Computed values

Mn-Fe-Co compound MnFe3Co [I4mm, #107] by SevenNet-l3i5 (machine-learned potential) (remark: doubtful: it relaxed to a cell whose proportions differ from the given one's by over 8%) → volume 12 Å³/atom
C4H6Cl10Ge4 [P-1], +0.5% uniaxial strain along [010] by r2SCAN+D3(BJ) → volume 19 Å³/atom
beryllium iron silicide BeFe2Si [P4/mmm, #123] by PET-OMat-S (machine-learned potential) (remark: without LO-TO splitting) → maximum zone-center phonon frequency (no LO-TO splitting) 490 cm^-1
AgCuHfRb2Te4 [C222, #21] by DFT-HSE06 → calculated minimum direct band gap 2.462 eV
Os-Fe-Ga-Sn compound Os2Fe4GaSn [Amm2, #38], biaxial ε∥ = +2.4%, (010) plane by MACE-MPA-0 (machine-learned potential) → elastic strain energy 11.93 meV per atom, average in-plane stress (σxx + σyy)/2 (tensile > 0) 5.718 GPa
ScPdGa [Pnma] by SevenNet-l3i5 (machine-learned potential) → volume 18 Å³/atom
VWS3Se [P3m1], at 4 GPa by MS-PBEl → electronic DOS in a window of about ±0.4 eV centered on the Fermi energy 0.190 states/eV per atom, spin polarization ratio near the Fermi energy -46.82 %, largest local magnetic moment (spin contribution) 0.916 μ_B
Co-Au-Ag-In compound CoAuAgIn [F-43m, #216] by DFT-r2SCAN (remark: not the ground state) → density 11.67 g/cm3, mean NN distance 2.807 Å, lattice constant a 6.482 Å, mean distance d_avg of the 8 nearest atoms from the Co site 2.807 Å
Be-Co-Ir-Al compound Be8CoIrAl2 [P-4m2, #115], uniaxial strain ε = +0.5% along [100] by DFT-PBEsol (remark: doubtful) → conduction-band effective mass 0.38 mₑ
B3Ga2NP4 [R3m, #160] by DFT-r2SCAN → electronic DOS in a window of about ±0.2 eV centered on the Fermi energy 0.047 states/eV per atom
ordered Cd0.125Mg0.875S0.75Se0.25 [P3m1, #156] by DFT-r2SCAN → calculated minimum direct band gap 2.929 eV
LaPtPd2Ga2 [Cmmm] by DFT-HSE06 → calculated band-gap energy 0.0 eV
UCuSn [P63/mmc] by DFT-HSE06 → electronic DOS in a window of about ±0.2 eV centered on the Fermi energy 0.478 states/eV per atom, spin polarization ratio near the Fermi energy 13.97 %, largest local magnetic moment (spin contribution) 2.387 μ_B
V-Cu-Ga compound V2CuGa [Ama2, #40] by MACE-MPA-0 (machine-learned potential) → bulk modulus B 120 GPa
magnesium nickel gallium oxide MgNiGaO4 [Imma, #74] by DFT-HSE06 → largest local magnetic moment (spin contribution) 0.883 μ_B
CdSe2Sn4Te3 [R3m, #160] by AM05 (remark: doubtful: it includes the strain energy of another functional's geometry) → E_form -0.4 eV atom⁻¹
As2Sc4Se3 [C2/m, #12] by BEEF-vdW (remark: doubtful: the gap is so narrow that the bands may be inverted) → conduction-band effective mass 0.41 mₑ
cinnabar (HgS), shear strain of +1.5% between the [1-100] and [11-20] directions by MS0 → calculated band-gap energy 2.0 eV [lab value: unstrained HgS (hexagonal, P3121): band gap = 2.0 eV (300 K)]
SnC [P63mc], -0.8% uniaxial strain along [11-20] by DFT-r2SCAN → lattice constant a 3.568 Å, length of lattice vector c 11.68 Å, density 6.779 g/cm3, mean NN distance 2.179 Å, shortest Sn–neighbor distance in the first coordination shell 2.178 Å, maximum distance from Sn to its first-shell neighbors 2.191 Å
europium silver gold arsenide Eu2AgAuAs2 [P-6m2, #187], uniaxial strain ε = +1% along [1-100] by MACE-MPA-0 (machine-learned potential) → elastic strain energy 0.558 meV per atom, σ_uniaxial (tensile > 0) 0.733 GPa
high-pressure clinoenstatite (MgO3Si) [C2/c, #15] by DFT-r2SCAN → E_form -3.1 eV atom⁻¹ [lab value: MgO3Si (Pbca): formation enthalpy = -1546 kJ/mol (298 K)]
ordered Rb1.5KLi0.5As [R-3m, #166], at the lattice parameters of Rb3K2LiSb2 by TASK → calculated band-gap energy 2.1 eV
Cd3Y4Fe2 [P2/m] by DFT-r2SCAN → bulk modulus B 58 GPa
sodium beryllium tin phosphide Na2BeSnP2 [P3m1, #156] by N12 → E_form -0.3 eV atom⁻¹